When NbH2 on an AlN(0001) substrate is calculated with r2SCAN meta-GGA, the interfacial energy is 1.23 J/m^2.

We ran r2SCAN meta-GGA on VRh3 on a ZnO(0001) substrate and found that its interfacial energy is 1.39 J/m^2.

We ran r2SCAN meta-GGA on TaC on InAlAs2(001) and found that its interfacial energy is 1.32 J/m^2.

We ran r2SCAN meta-GGA on VB2 on a Si(110) substrate and found that its interfacial energy is 1.21 J/m^2.

We ran r2SCAN meta-GGA on Rh on a Ga2AsP(001) substrate and found that its interfacial energy is -0.46 J/m^2.

When Ta5Si3 on a Si(001) substrate, with Zn segregated at the interface is calculated with r2SCAN meta-GGA, the interfacial energy is 1.58 J/m^2.

We ran r2SCAN meta-GGA on Sm on CdTe(001) and found that its interfacial energy is -2.06 J/m^2.

We ran r2SCAN meta-GGA on Ag on a Si(111) substrate and found that its interfacial energy is 0.68 J/m^2.

We ran r2SCAN meta-GGA on ReO3 on a Si(001) substrate and found that its interfacial energy is -3.36 J/m^2.

When CaSi on Ge(001) is calculated with r2SCAN meta-GGA, the interfacial energy is -0.02 J/m^2.

When Pd2Ga on a BeTe(001) substrate is calculated with r2SCAN meta-GGA, the interfacial energy is 0.76 J/m^2.

When Ru2B3 on a β-Ga2O3(-201) substrate is calculated with r2SCAN meta-GGA, the interfacial energy is 0.45 J/m^2.

We ran r2SCAN meta-GGA on ScP on a GaN(000-1) substrate and found that its interfacial energy is 0.84 J/m^2.

We ran r2SCAN meta-GGA on AgZn on an In2AsP(001) substrate and found that its interfacial energy is 0.58 J/m^2.

We ran r2SCAN meta-GGA on MoP on a diamond(110) substrate and found that its interfacial energy is 4.51 J/m^2.

When ErSi on a Si(110) substrate, with In segregated at the interface is calculated with r2SCAN meta-GGA, the interfacial energy is 1.01 J/m^2.